{"compound": "palladium antimonide PdSb2", "space_group": "Pa-3", "system": "(111) facet, Sb termination above 4 Pd and, on the other side, 3 Sb termination above 3 Sb", "method": "r2SCAN", "avg. surface energy γ_s [J m⁻²]": 0.86, "mean tensile surface stress τ (in-plane average) [N/m]": 0.7}
{"compound": "In2CuAgTe2Se2", "space_group": "C2", "system": "(110) facet, Cu termination above Se and, on the other side, Te termination above In", "method": "r²SCAN+rVV10", "avg. surface energy γ_s [J m⁻²]": 0.47, "mean tensile surface stress τ (in-plane average) [N/m]": 0.1}
{"compound": "SiO2", "space_group": "C2/m", "system": "(001) facet, a half layer of O termination above 2 Si", "method": "r2SCAN", "avg. surface energy γ_s [J m⁻²]": 1.43, "filled surface-state level above E_v [eV]": 1.48, "E_CBM − E_SS (lowest unoccupied surface state) [eV]": 0.14, "mean tensile surface stress τ (in-plane average) [N/m]": -0.1, "experiment": "SiO2 (amorphous, fused silica): mean surface energy = 0.3 J/m² (approximate, solid-vapour)"}
{"compound": "intermetallic Co3ZnGa2", "space_group": "P4/mmm", "system": "(001) facet, Co termination above Ga and, on the other side, Zn termination above Co", "method": "r2SCAN", "avg. surface energy γ_s [J m⁻²]": 1.91, "mean tensile surface stress τ (in-plane average) [N/m]": 3.1}
{"compound": "intermetallic LuNiSn4", "space_group": "Cmmm", "system": "(130) facet, Sn termination above Sn and Sn and, on the other side, Sn termination above Sn and NiSn", "method": "r2SCAN", "avg. surface energy γ_s [J m⁻²]": 0.68, "mean tensile surface stress τ (in-plane average) [N/m]": 2.0}
{"compound": "ZrPtGa", "space_group": "P-62c", "system": "(10-10) surface, ending in half a plane of Ga over 2 Pt and, on the other side, ending in half a plane of Ga over Zr", "method": "r2SCAN", "avg. surface energy γ_s [J m⁻²]": 2.04, "mean tensile surface stress τ (in-plane average) [N/m]": 1.5}
{"compound": "intermetallic MnSn", "space_group": "P6/mmm", "system": "(0001) facet, Mn3Sn termination above 2 Sn and, on the other side, 2 Sn termination above Mn3Sn", "method": "r2SCAN", "avg. surface energy γ_s [J m⁻²]": 0.85, "mean tensile surface stress τ (in-plane average) [N/m]": 0.8}
{"compound": "intermetallic SrPtAuAl5", "space_group": "Imm2", "system": "(011) facet, a half layer of Sr termination above Al and Au and, on the other side, a half layer of Sr termination above Al and Pt", "method": "r2SCAN", "avg. surface energy γ_s [J m⁻²]": 1.33, "mean tensile surface stress τ (in-plane average) [N/m]": 1.3}
{"compound": "iron cobalt boride FeCoB", "space_group": "Fmmm", "system": "(010) facet, Fe termination above 2 B and, on the other side, 2 Co termination above Fe", "method": "r2SCAN", "avg. surface energy γ_s [J m⁻²]": 2.84, "mean tensile surface stress τ (in-plane average) [N/m]": 2.0}
{"compound": "ScGa2", "space_group": "Cmmm", "system": "(110) surface, ending in Ga over Sc and, on the other side, ending in Ga over Ga and Sc", "method": "r2SCAN", "avg. surface energy γ_s [J m⁻²]": 1.36, "mean tensile surface stress τ (in-plane average) [N/m]": 1.6}
{"compound": "intermetallic EuSn3", "space_group": "Pm-3m", "system": "(110) facet, EuSn termination above 2 Sn and, on the other side, 2 Sn termination above EuSn", "method": "r2SCAN", "avg. surface energy γ_s [J m⁻²]": 0.63, "mean tensile surface stress τ (in-plane average) [N/m]": 0.5}
{"compound": "molybdenum aluminum carbide Mo2AlC", "space_group": "R3m", "system": "(10-11) facet, Mo termination above C and, on the other side, Mo termination above Al", "method": "r2SCAN", "avg. surface energy γ_s [J m⁻²]": 2.54, "mean tensile surface stress τ (in-plane average) [N/m]": 1.8}